DFT results

Within DFT (PBE), Ba₂CuTe₃ (No. 174) is found to have a mean atomic volume of 48.0 Å^3/atom.